DD-PBE0 on HSE06 geometries run on wurtzite AlN, B_{Al}–Li_{Al}, charge 0, spin 1, about C1 symmetry, nucleus: Al with 4 N at 1.87 to 1.96 Å, 1.96 Å from the atom with the most spin (remark: the isotropic part lacks core polarization) finished: ²⁷Al Fermi contact coupling A_iso = -12.4 MHz, b(²⁷Al) = (A∥ − A_iso)/2 = 0.42 MHz
PBEsol on HSE06 geometries run on alpha-Al2O3, C_{O}–Zn_{Al}, charge 0, spin 1/2, about C1 symmetry, nucleus: Al with 5 O at 1.85 to 1.99 Å and 1 C at 2.04 Å, 2.04 Å from the atom with the most spin (remark: this charge is never the stable one; the isotropic part lacks core polarization) finished: ²⁷Al Fermi contact coupling A_iso = 50.8 MHz, b(²⁷Al) = (A∥ − A_iso)/2 = 6.68 MHz